DFT results

Formula, Symmetry, Functional, Result
InNiPdY, No. 216, r2SCAN, yttrium 4d density of states at the Fermi energy per eV per yttrium atom 0.55; nickel 3d density of states at the Fermi energy per eV per nickel atom 0.66; palladium 4d density of states at the Fermi energy per eV per palladium atom 0.23; indium 5s density of states at the Fermi energy per eV per indium atom 0.043; indium 5p density of states at the Fermi energy per eV per indium atom 0.53
CsRbPtS2, Imm2, r2SCAN+rVV10, ΔH_f -1.10 eV atom⁻¹